Simulation summary

SnPb$_3$Ge$_4$ (space group Amm2) by PET-MAD-S 1.6 (machine-learned potential) -> Debye temperature Θ$_D$ from the average sound velocity 176.3 K
TiAgAl$_2$ (space group P4/mmm) by PBEsol -> Debye temperature Θ$_D$ from the average sound velocity 401.1 K
CdAu3P6 (space group C2) by SevenNet-l3i5 (machine-learned potential) -> Debye temperature Θ$_D$ from the average sound velocity 161.3 K
CuAu-ordered Ga$_2$SbAs by CHGNet 0.3.0 (machine-learned potential) -> Debye temperature Θ$_D$ from the average sound velocity 143.8 K
ScAl3N4 (space group Pm-3m) by PET-OMAD-S+D3(BJ) (machine-learned potential) -> Debye temperature Θ$_D$ from the average sound velocity 1092 K
TiMoAl6 (space group C2/m) by PBE -> Debye temperature Θ$_D$ from the average sound velocity 639.5 K
Na2BaCdSb2 (space group Pmc21) by PBEsol -> Debye temperature Θ$_D$ from the average sound velocity 178.9 K
Zr$_2$TiSiO$_8$ (space group I$\bar{4}$m2) by PBE -> Debye temperature Θ$_D$ from the average sound velocity 583.4 K
SiAs$_2$O$_7$ (space group P2$_1$/c) by MACE-MPA-0 (machine-learned potential) -> Debye temperature Θ$_D$ from the average sound velocity 584.2 K
In$_4$PAs$_3$ (space group Pmm2) by GFN1-xTB (tight binding) -> Debye temperature Θ$_D$ from the average sound velocity 187.1 K
Si$_5$C$_3$SnGe (space group Cm) by MACE-MPA-0 (machine-learned potential) -> Debye temperature Θ$_D$ from the average sound velocity 444.2 K
Al2ScGaO6 (space group Cm) by SevenNet-l3i5 (machine-learned potential) -> Debye temperature Θ$_D$ from the average sound velocity 487.2 K
ScInN$_2$ (space group R$\bar{3}$m) by PBE -> Debye temperature Θ$_D$ from the average sound velocity 572.5 K
Pb4SeS3 (space group Pm-3m) by r2SCAN -> Debye temperature Θ$_D$ from the average sound velocity 221.0 K
Mg$_4$ZnO$_5$ (space group Immm) by LDA -> Debye temperature Θ$_D$ from the average sound velocity 828.6 K
YScAl$_2$O$_6$ (space group R3) by r2SCAN+rVV10 -> Debye temperature Θ$_D$ from the average sound velocity 699.2 K